{"compound": "distorted cubic TaN(100) without adsorbates", "system": "surface Ta atom (bonded to H and 5 N; 0.7 Å below the adsorbate-free surface's top heavy atom; one of 2 alike) beside intact adsorbed SiH2(NHtBu)2, areal coverage of 0.65 per square nanometer", "method": "r2SCAN ΔSCF on r2SCAN+rVV10 geometries", "remark": "its lab check passed, but had no case like this; the thin slab distorts; the surface is metastable, as it has a lower form; the slab is probably too thin, so it may be 0.4 eV off; its calibration, in a metal, may not carry over", "core-level Ta 4f7/2 binding energy (from the Fermi level, calibrated to one measured line) [eV]": 23.71}
{"compound": "clean Ta(110) surface", "system": "surface Ta atom (bonded to 10 Ta, and to Cl of the adsorbate; level with the adsorbate-free surface's top heavy atom; one of 4 alike) beside reacted SiH2Cl2 (split into SiH (on Ta), H (on Ta) and 2 × Cl (on Ta)), areal coverage of 0.81 per square nanometer", "method": "RPBE ΔSCF on r2SCAN+rVV10 geometries", "remark": "its lab check passed, but had no case like this; other products may be lower", "core-level Ta 4f7/2 binding energy (from the Fermi level, calibrated to one measured line) [eV]": 22.00, "core-level Ta 4f7/2 binding-energy shift (relative to the substrate's own line) [eV]": 0.43}